Simulation summary

formula & space group & case & theory & remark & result \\
\hline
TiGe$_{2}$O$_{6}$ & #5 & - & SevenNet-l3i5+D3(BJ) (machine-learned potential) & - & enthalpy of formation -2.1 eV per atom \\
Si$_{2}$GeN$_{4}$ & #11 & neutral Si-site vacancy (site 1 of 2), 28-atom host supercell & GGA-PBEsol & doubtful: the moment doesn't fit the electron count, so bands are partly filled on this k-mesh & total magnetic moment per cell 3.867 Bohr magnetons; maximum site-projected spin moment 0.662 Bohr magnetons \\